r2SCAN+rVV10 gives a surface Ir atom (bonded to H and 9 Ir, and to Si of the adsorbate; 0.2 Å above the adsorbate-free surface's top heavy atom) beside reacted SiH2 (split into SiH (on Ir) and H (on Ir)) on clean Ir(111) surface (surface coverage 0.98 nm⁻²) (remark: other products may be lower) a bonded Ir–H distance of 1.60 Å, a shortest Ir–Ir bond length of 2.68 Å, a maximum bond distance r_max(Ir–Ir) of 2.87 Å and a r(Ir_surf–Si_ads) of 2.36 Å.